Simulation summary

We ran DD-PBE0 on r2SCAN geometries on an excess In atom in a SiC:H dielectric with 42% H (lowest-energy site per supercell, averaged over supercells) (remark: not checked against measurements; the glass is a bond-switching model) and found that its (+/0) charge transition level above the VBM is 2.33 eV.